| Formula | Space group | Method | Remark | Highest optical phonon frequency at Γ [cm^-1] |
|---|---|---|---|---|
| Pt2CoFe | I4/mmm, tetragonal | SevenNet-l3i5 (machine-learned potential) | without LO-TO splitting | 246 |
| K2MnGeF6 | R-3 | MACE-MPA-0 (machine-learned potential) | without LO-TO splitting | 435 |